DFT results

Calculations on BCVW [Pm] with PBEsol+DMFT yield a maximum PM-phase persistent d-shell moment of 0.151 μ_B, a maximum instantaneous local moment of a d shell of 1.766 μ_B and a quasiparticle mass enhancement of 1.143.